Within r2SCAN+rVV10, tetragonal Ca$_{2}$SnAs$_{2}$ (space group P4/mbm) is found to have a real part of the dielectric function at 633 nm of 3.1 and an absorptive part ε$_{2}$ of the complex permittivity for 633 nm light of 17.
Within DFT-r2SCAN, CaYNi2Si4 (space group Amm2) is found to have a wavelength of the dip in R(λ) of 690 nm and a reflectance at the dip minimum of 40 %.
Ti2VS6 (space group P-1) was studied in r2SCAN+rVV10, where its mean atomic volume equals 19 A^3/atom.
Within DFT-r2SCAN, W2Ga5 (space group P4/mbm) is found to have a R(450 nm) of 48 %, a R(550 nm) of 56 %, a R(633 nm) of 56 % and a R(650 nm) of 56 %.
PbYb2Se4 (space group Pnma) was studied in r2SCAN+rVV10, where its N(E$_{F}$) including spin-orbit coupling equals 0.84 per eV per atom.
monoclinic C$_{2}$H$_{8}$Co$_{2}$O$_{8}$P$_{2}$ (space group P2$_{1}$/c) was studied in r2SCAN+rVV10, where its formation energy from the elements equals -1.2 eV/atom.
La3CSb (space group Cmcm) was studied in r2SCAN+rVV10, where its centroid of the occupied Sb 5s PDOS (E$_{F}$ = 0) equals -9.21 eV, its per-atom electron population of the occupied Sb(5p) states equals 3.7 and its centroid of the occupied Sb 5p PDOS (E$_{F}$ = 0) equals -2.48 eV.
triplite lithium copper fluorosulfate was studied in DFT-r2SCAN, where its splitting between the top valence band and the next same-spin band equals 0.01 eV.
Na2BaCeSe4 (space group P2/m) was studied in r2SCAN+rVV10, where its electron band mass equals 18.00 m_e.
LaMnGe3 (space group Cmmm) was studied in DFT-r2SCAN, where its mean atomic volume equals 21 A^3/atom.
Within r2SCAN+rVV10, monoclinic CeBr$_{2}$Cl$_{2}$ (space group P2/c) is found to have a mean atomic volume of 33 A^3/atom.
HfZrZn2Ga2 (space group P-3m1) was studied in DFT-r2SCAN, where its Hf 5d partial density of states at the Fermi level per eV per Hf atom equals 0.73, its Zr 4d partial density of states at the Fermi level per eV per Zr atom equals 0.78, its Zn 3d partial density of states at the Fermi level per eV per Zn atom equals 0.016, its Ga 4s partial density of states at the Fermi level per eV per Ga atom equals 0.008 and its Ga 4p partial density of states at the Fermi level per eV per Ga atom equals 0.12.
Within r2SCAN+rVV10, orthorhombic Sr$_{3}$Pd$_{4}$Sb$_{4}$ (space group Pmmm) is found to have an imaginary part of the interband dielectric function at 3 eV of 8.9 and an imaginary part of the interband dielectric function at 5 eV of 6.3.
monoclinic Sr$_{2}$FeAl$_{3}$O$_{8}$ (space group P2$_{1}$) was studied in r2SCAN+U, where its splitting between the top valence band and the next same-spin band equals 0.03 eV.
trigonal RbKBiF$_{6}$ (space group P$\bar{3}$1c) was studied in r2SCAN shifted to the HSE06 gap, where its index of refraction at 589 nm for light polarized perpendicular to the c-axis equals 1.50 and its refractive index n$_{c}$ at 589 nm equals 1.48.
Within DFT-HSE06, monoclinic Cs$_{2}$Mg$_{2}$Te$_{3}$ (space group C2/m) is found to have a theoretical smallest direct gap of 2.60 eV, a theoretical E$_{g}$^SOC of 2.44 eV and a theoretical spin-orbit-corrected direct band-gap energy of 2.49 eV.
Cu6GaGe (space group Pmm2) was studied in DFT-r2SCAN, where its DOS at the Fermi level equals 0.29 per eV per atom.
HgS (space group P63/m) was studied in r2SCAN+rVV10, where its Hg–S nearest-neighbor distance equals 2.43 Å.
monoclinic KCuCo$_{3}$O$_{8}$ (space group C2/m) was studied in r2SCAN+U, where its Co–O nearest-neighbor distance equals 1.85 Å, its Cu–O nearest-neighbor distance equals 1.95 Å and its K–O nearest-neighbor distance equals 2.77 Å.
Within DFT-r2SCAN, orthorhombic CsGaO$_{2}$ (space group Cmce) is found to have an E above hull of 0.0 meV/atom, a cohesive energy (E$_{coh}$) of 4.30 eV/atom and a theoretical density of 5.06 g/cm3.
orthorhombic La$_{2}$OSe$_{2}$ (space group Pnma) was studied in r2SCAN+rVV10, where its per-atom electron population of the occupied Se(4p) states equals 4.6 and its normalized first moment of the occupied Se 4p projected density of states about the VBM equals -1.51 eV.
triclinic C$_{8}$H$_{9}$N$_{3}$O$_{2}$S$_{2}$ (space group P$\bar{1}$) was studied in r2SCAN+rVV10, where its elastic shear modulus equals 6.9 GPa, its Young's modulus equals 18.0 GPa, its ν equals 0.30, its theoretical density equals 1.70 g/cm3, its bulk modulus B equals 14.2 GPa and its universal anisotropy index A^U equals 2.2.
Within DFT-r2SCAN, Pd8Cu2Sn (space group C2/m) is found to have a Pd 4d partial density of states at the Fermi level per eV per Pd atom of 0.65, a Cu 3d partial density of states at the Fermi level per eV per Cu atom of 0.20, a Sn 5s partial density of states at the Fermi level per eV per Sn atom of 0.087 and a Sn 5p partial density of states at the Fermi level per eV per Sn atom of 0.24.
cubic VCoRuSn (space group F$\bar{4}$3m) was studied in DFT-r2SCAN, where its mean atomic volume equals 14 A^3/atom.